First-principles data

Q: What does PBE0 give for SrCaScAgTe4 [P2/m, monoclinic] (remark: doubtful: it includes the strain energy of another functional's geometry)?
A: The energy of mixing from Ca2ScAgTe4 and Sr2ScAgTe4 in the P2/m structure is -15.24 meV/atom.

Q: What does PET-OMAD-S (machine-learned potential) give for BaScAu [P4/nmm]?
A: The lowest optical phonon at the zone centre (negative if imaginary) is 46.61 cm⁻¹.

Q: What does PBEsol give for K2SrZn2S4 [C2/m, monoclinic]?
A: The volume is 24.7 Å³/atom.

Task: estimate the AM05 result for Y6CoNiTe2 [Pm, monoclinic].
Answer: density of states within about 0.4 eV of the Fermi level 0.911 states/eV per atom

Task: estimate the vdW-DF-cx result for a two-dimensional crystal of CaTlI3 [P21/m, monoclinic] (3 layers).
Answer: electron affinity 2.58 eV

Q: What does mTASK give for a (001) slab of WAl (about 12 Å thick ({100} on the underlying cubic axes))?
A: The density of states within about 0.2 eV of the Fermi level is 0.092 states/eV per atom.

Task: estimate the HSE06+D3 result for ordered ReSe0.5Te1.5 [P-1, triclinic].
Answer: theoretical smallest direct gap 1.362 eV

Q: What does SCAN0 give for Na4C4P3N [Fmm2]?
A: The theoretical band gap is 4.48 eV.

Q: What does HSE06 give for Fr2LaAgBr6 [Fm-3m]?
A: The theoretical widest gap near the Fermi level is 4.541 eV and the theoretical gap between filled and empty levels is 4.541 eV.

Task: estimate the SevenNet-l3i5 (machine-learned potential) result for a neutral Sc-on-V antisite in ScV2B6 [P6/mmm] (27-atom cell, from the pure elements).
Answer: formation energy -0.24 eV

Task: estimate the HSE06 result for Sc substituting for Cu in T′-lanthanum cuprate [I4/mmm, tetragonal] (1 in 5) (remark: doubtful: it includes the strain energy of another functional's geometry).
Answer: substitution energy -6.04 eV

Task: estimate the PBEsol result for johannsenite (CaMnSi2O6) (remark: not the ground state).
Answer: largest spin moment on one atom 4.253 μB

Q: What does r²SCAN+SOC give for Pd6SnSb2(10-10) [P-62m, hexagonal] (12.9 Å film)?
A: The theoretical band gap is 0.00 eV.

Task: estimate the PET-MAD-S 1.6 (machine-learned potential) result for Ge substituting for Al in Ti5Al2C3 [R-3m] (1 in 8).
Answer: substitution energy -0.41 eV

Task: estimate the r2SCAN result for In substituting for Y in YSc4O [Cmcm, orthorhombic] (1 in 4) (remark: doubtful: the cells may differ in a second way, such as a distortion that only some of them made, so their differences needn't come from the stated change).
Answer: substitution energy -1.23 eV

Q: What does PBEsol give for Mg2PbCu2In2 [C2/m]?
A: The volume is 20.1 Å³/atom.